1. olivine-type Ca2SiSe4, aluminum incorporated on the silicon sublattice: r2SCAN+rVV10 with HSE06 band edges (remark: further charges may be stable) (0/1−) defect level above the top of the valence band 0.72 eV, (0/1−) defect level below the bottom of the conduction band 2.73 eV
2. cubic In8SbAs7 (F-43m), Al in dilute solid solution: r2SCAN+rVV10 (remark: it replaces In; with a chemical potential of -0.4 eV for the replaced atom) enthalpy of dissolution of the solute from its elemental form -0.81 eV
3. Si, gold–sulfur defect pair (Au_Si–S_Si): r²SCAN (remark: at or just beyond a band edge in HSE06) (2+/1+) defect level above the top of the valence band -0.12 eV
4. Sr2ZnS3 (Pnma), Fe on Zn's site: r2SCAN with HSE06 band edges zero-phonon energy for electron capture at a centre of charge +1 1.92 eV, E_rel (e⁻ capture at q = +1) 0.46 eV, average vibrational quantum for electron capture by a centre of charge +1 32 meV, lower bound on the HR factor for electron capture at charge +1 14.4, configuration-coordinate crossing-point barrier for electron capture by the +1 charge state 1.15 eV, luminescence peak if a centre of charge +1 captures an electron radiatively 1.46 eV
5. trigonal Rb2NbF6(10-10) slab (P-3m1), outermost layer RbF, subsurface 2 F: r²SCAN calculated E_g(surface) 0.89 eV
6. monoclinic Na2VO(P2O7) (P21/c), (010) facet, outermost layer Na, subsurface O and O, from the bulk band edges: HSE valence band maximum below the vacuum level 6.51 eV
7. MAX-phase Cr2AlC(10-11) slab, outermost layer Al, subsurface Cr and C: r²SCAN work function 4.53 eV
8. tetragonal Ni5Zn2Al(101) slab (I4/mmm), outermost layer Zn, subsurface Ni and Al: r²SCAN work function 4.43 eV